First-principles data

Calculations on a substitutional Br impurity at the Ge site (Br_Ge) in half-Heusler GePtTi [F-43m, #216] (1 in 8) with DFT (PBEsol) (remark: doubtful: the moment doesn't fit the electron count, so bands are partly filled on this k-mesh) yield a net spin moment of the cell of 0.541 μB and a largest spin moment on one atom of 0.074 μB.

Calculations on a neutral Sn-site vacancy (V_Sn) in BrCs2I3Sn [Immm, #71] (35-atom cell) with DFT (PBEsol) (remark: doubtful) yield a net spin moment of the cell of 0.348 μB and a largest spin moment on one atom of 0.039 μB.

Calculations on a substitutional Ta impurity at the Ni site (Ta_Ni) in 2H-barium nickel trioxide (1 in 6) with DFT (PBEsol) yield a net spin moment of the cell of 1 μB and a largest spin moment on one atom of 0.315 μB.

With r2SCAN meta-GGA, we obtain for neutral H in an interstitial position (H_i) in Ca2PbSrTe4 [P2/m, #10] (32-atom cell) a net spin moment of the cell of 1 μB and a largest spin moment on one atom of 0.330 μB.

With BEEF-vdW, we obtain for a neutral F-site vacancy (V_F) in FKO6Te3 [R-3, #148] (44-atom cell) a net spin moment of the cell of 0.999 μB and a largest spin moment on one atom of 0.083 μB.

With r2SCAN+D3(BJ)-ATM, we obtain for a substitutional Sb impurity at the W site (Sb_W) in Mo3Se8W [P-6m2, #187] (1 in 4) a net spin moment of the cell of 1 μB and a largest spin moment on one atom of 0.215 μB.

With DFT (PBEsol), we obtain for CsLiFeS2 [Cmme] a net spin moment of the cell of 24 μB and a largest spin moment on one atom of 3.190 μB.

With r2SCAN meta-GGA, we obtain for a substitutional Fe impurity at the W site (Fe_W) in scheelite calcium tungsten oxide (25% Fe) a net spin moment of the cell of 2 μB and a largest spin moment on one atom of 1.361 μB.

Calculations on a neutral Ga vacancy (next to 1 Ga and 3 P) in Ga3P2As [C2/m] (36-atom cell) with r2SCAN meta-GGA (remark: doubtful) yield a net spin moment of the cell of 0.335 μB and a largest spin moment on one atom of 0.056 μB.

Calculations on a neutral Fe vacancy (site 2 of 2) in LaFe2Si [R3m] (32-atom cell) with DFT (PBEsol) (remark: doubtful) yield a net spin moment of the cell of 14.49 μB.

With DFT (PBEsol), we obtain for a substitutional Bi impurity at the Po site (Bi_Po) in Cs2I6Po [Fm-3m, #225] (1 in 4) (remark: doubtful: the moment doesn't fit the electron count, so bands are partly filled on this k-mesh) a net spin moment of the cell of 0.685 μB and a largest spin moment on one atom of 0.043 μB.

Calculations on Mn substituting for Ti in TiPdSi [Pnma] (12.5% Mn) with DFT (PBEsol) yield a net spin moment of the cell of 2.954 μB and a largest spin moment on one atom of 3.136 μB.

With DFT (PBEsol), we obtain for a substitutional Ga impurity at the Cd site (Ga_Cd) in Br5CdCs3 [I4/mcm, #140] (1 in 4) a net spin moment of the cell of 1 μB and a largest spin moment on one atom of 0.295 μB.

With r2SCAN meta-GGA, we obtain for a substitutional Ni impurity at the Ta site (Ni_Ta) (site 1 of 2) in β-bismuth orthotantalate (1 in 4) a net spin moment of the cell of 1 μB and a largest spin moment on one atom of 0.272 μB.

Calculations on a substitutional Te impurity at the Ta site (Te_Ta) in orthorhombic lanthanum orthotantalate (25% Te) with SCAN+rVV10 yield a net spin moment of the cell of 1 μB and a largest spin moment on one atom of 0.218 μB.

Calculations on a substitutional Ag impurity at the Al site (Ag_Al) in zinc-blende aluminium nitride (1 in 27) with N12 yield a net spin moment of the cell of 2 μB and a largest spin moment on one atom of 0.338 μB.

With DFT (PBEsol), we obtain for a neutral Si-site vacancy (V_Si) in lutetium disilicate [P21/c, #14] (44-atom cell) a net spin moment of the cell of 4 μB and a largest spin moment on one atom of 0.931 μB.

Calculations on Br substituting for Fe in LiLa2FeO6 [R-3] (1 in 4) with optB88-vdW (remark: not the ground state) yield a net spin moment of the cell of 9.002 μB and a largest spin moment on one atom of 2.254 μB.

Calculations on a substitutional Cr impurity at the Cu site (Cr_Cu) in stannite-type Cu2HgSe4Sn (1 in 8) with r2SCAN meta-GGA (remark: doubtful: the moment doesn't fit the electron count, so bands are partly filled on this k-mesh) yield a net spin moment of the cell of 4.63 μB and a largest spin moment on one atom of 3.848 μB.

Calculations on a neutral As vacancy (site 4 of 5) in InAl7PAs7 [Cm] (32-atom cell) with TASK (remark: doubtful) yield a net spin moment of the cell of 0.999 μB.

With HSE06 hybrid DFT, we obtain for a substitutional P impurity at the O site (P_O) in corundum-type vanadium trioxide (1 in 24) a net spin moment of the cell of 31 μB and a largest spin moment on one atom of 1.664 μB.

Calculations on Au substituting for Pd (site 2 of 2) in Pd2P2O7 [C2/c] (1 in 8) with r2SCAN+rVV10 yield a net spin moment of the cell of 1 μB and a largest spin moment on one atom of 0.549 μB.

Calculations on a substitutional Mo impurity at the Mg site (Mo_Mg) in wurtzite magnesium telluride (1 in 24) with WC yield a net spin moment of the cell of 4 μB and a largest spin moment on one atom of 3.236 μB.

With TM, we obtain for neutral F in an interstitial position (F_i) in AlMgO4Sc [Imma, #74] (28-atom cell) a net spin moment of the cell of 1 μB and a largest spin moment on one atom of 0.414 μB.